Computed values

- Os [P63/mmc], free-standing 1.73 nm thick (0001) film, 8 atomic layers, 300 K, current along [11-20], by projection on atomic spheres: r2SCAN fraction of the ballistic conductance carried by layer 1 from the top 17.1 %, fraction of the ballistic conductance carried by layer 2 from the top 10.5 %, fraction of the ballistic conductance carried by layer 3 from the top 10.9 %, fraction of the ballistic conductance carried by layer 4 from the top 11.5 %